Calculated properties

According to ωB97M(2)//PBE0-D3(BJ), the gas-phase reaction Al(CH3)I2 → AlI + CH3I (remark: the same calculation in ωB97M-V missed its lab check on main-group barriers; the program warned about an electronic state) has an activation enthalpy at 298 K (one step) of 392.0 kJ/mol.
At the r²SCAN-D4//ωB97X-D3(BJ) level, the polar dissociation of an isolated VO<sub>2</sub>Cl molecule to VO<sub>2</sub>⁺ and Cl⁻ by electron impact (remark: not checked against measurements) shows a thermochemical threshold energy at 0 K of 9.46 eV.
At the r²SCAN with semicore states level, an O atom (bonded to 1 In, 1 Ga and 2 Zn at 1.87 to 2.31 Å) in amorphous indium gallium zinc oxide with an atomic ratio of In:Ga:Zn = 4:2:3 (no defects, quench #4) (remark: such values missed their lab check; a learned potential made the glass) shows a quadrupole coupling C_Q of ¹⁷O of 2.93 MHz.
At the B3LYP-D4/C-PCM with no outer waters level, the aqueous [Ru(C<sub>3</sub>H<sub>4</sub>N<sub>2</sub>)<sub>2</sub>(H<sub>2</sub>O)<sub>4</sub>]³⁺ ion (octahedral, doublet, ligand bound by 2 ring N, protonated at ring N ×2; ligand, in any protonation state: imidazole) shows a bond length from Ru to the ligand's ring N of 2.006 Å, a shortest bond length from Ru to water of 2.092 Å and a longest bond length from Ru to water of 2.103 Å.
At the r²SCAN+rVV10 level, planar-constrained hexagonal h-AlN with 12.5% of the cations replaced by Be and 12.5% by Si (zero external stress, random alloy modelled by one Al<sub>36</sub>Be<sub>6</sub>Si<sub>6</sub>N<sub>48</sub> SQS) shows an effective coordination number of N of 4.3 and a mean bond length of N of 1.895 Å.
According to r²SCAN+rVV10, the reaction Hf(NMe2)4 → C8H23HfN4* + H* (by C-H scission; Hf(NMe2)4 = tetrakis(dimethylamido)hafnium) at a full inhibitor layer of bis(dimethylamino)dimethylsilane (bound by SiMe2(NMe2)2 → SiC4H12N* + C2H6N*; 1.3 per nm²), less one molecule per cell, on bare W(110) (1.48 nm² cell) (remark: not checked against measurements) has a transition-state energy (relative to the separated reactants) of -2.05 eV, an activation barrier (from the adsorbed state) of 0.38 eV, a shift of the transition-state energy by the inhibitor (inhibited less uninhibited surface, each at its best site) of 1.57 eV and a reaction energy (from the separated reactants to the adsorbed products) of -2.94 eV.
According to DD-PBE0, F on O's site in amorphous In-Ga-Zn oxide (In:Ga:Zn = 2:1:1) (at an O site originally bonded to Zn at 1.94 Å, In at 2.12 Å, In at 2.14 Å, In at 2.19 Å) (remark: a learned potential made the glass; not checked against measurements; one site in one model) has a reaction energy of filling the O vacancy (negative if favourable) (from ½F2, charge 0 when empty and +1 when filled, Fermi level at the conduction band minimum) of -3.97 eV and a reaction energy of filling the O vacancy (negative if favourable) (from ½F2, charge +2 when empty and +1 when filled, Fermi level at the conduction band minimum) of -4.96 eV.
At the r²SCAN+rVV10 level, the reaction Si-O + HCl → Si-Cl + H-O of one molecule with one Si-O bond in amorphous-phase SiO<sub>2</sub> (lowest value found among bonds of this type) (remark: barely checked against measurements; a learned potential made the glass; probably about 0.2 eV too low, to judge by coupled cluster on molecules; a higher saddle may lie on the way) shows a transition-state energy (relative to the free gas and the empty glass) of 0.68 eV.
According to PBEsol + Landauer transport, P at the Σ9 (221)[1-10] symmetric tilt grain boundary in fcc Ir (interstitial, 2.25 solute atoms per nm²) (remark: the same calculation in r2SCAN missed its lab check on pure metals' clean boundaries; may not be converged) has a specific resistance added to the clean boundary's of 0.060 fΩ m², a specific resistance of 0.671 fΩ m², a mean electron reflection probability of 57.0 % and a Landauer conductance per area of 0.8500 ×10¹⁵ S/m².
At the one-shot HSE06 on r²SCAN+rVV10 orbitals and geometries level, a slab model of the antipolar orthorhombic Pbca HfO<sub>2</sub> (010) surface (free-standing, 6 cation layers) (top and bottom surfaces each with 2 H<sub>2</sub>O added per 50 Å², Miller indices of the 10.0 × 5.2 × 5.0 Å cell) (remark: not checked against measurements; sensitive to the arrangement of H) shows a change in ionisation energy from the bare film (from the bulk band edge, mean of both faces) of -2.08 eV.
At the r²SCAN+rVV10 level, w-Al<sub>0.83</sub>Sc<sub>0.17</sub>N:Y with Y at 8.33% of cation sites (zero external stress, random alloy modelled by one Al<sub>36</sub>Sc<sub>8</sub>Y<sub>4</sub>N<sub>48</sub> SQS) shows a volume per cation site of 22.95 Å³, a c/a ratio of 1.551 and a mean internal parameter u of 0.3912.
At the transition-state theory on HSE06-D3(BJ)//r²SCAN+rVV10 with a CCSD(T) cluster correction level, the reaction Si-H* + SiHCl3 → Si-Cl* + SiH2Cl2 (ligand's swap with surface hydrogen) on Si(100)-(2×1), with one H on each dimer atom (1.18 nm² cell) (remark: not checked against measurements) shows a log10 of the rate of crossing the barrier in s⁻¹ (from the gas at 1 Torr, per free site, 100 °C) of -18.5, a log10 of the rate of crossing the barrier in s⁻¹ (from the gas at 1 Torr, per free site, 200 °C) of -14.3, a log10 of the rate of crossing the barrier in s⁻¹ (from the gas at 1 Torr, per free site, 300 °C) of -11.5, a log10 of the rate of crossing the barrier in s⁻¹ (from the gas at 1 Torr, per free site, 400 °C) of -9.5, a log10 of the rate constant of crossing the barrier in s⁻¹ (from the adsorbed state, 100 °C) of -12.1 and a log10 of the rate constant of crossing the barrier in s⁻¹ (from the adsorbed state, 200 °C) of -6.9.